Simulation summary

Task: estimate the DD-RSH-CAM result for Ir on Si's site in 3C-SiC (F-43m).
Answer: nearest-neighbor Ir-C distance (charge state +1) 1.96 angstrom, magnitude of the Ir displacement from its lattice site for defect charge +1 0.01 angstrom, nearest-neighbor Ir-C distance (charge state 0) 2.00 angstrom, magnitude of the Ir displacement from its lattice site for defect charge 0 0.01 angstrom, nearest-neighbor Ir-C distance (charge state -1) 2.01 angstrom and magnitude of the Ir displacement from its lattice site for defect charge -1 0.01 angstrom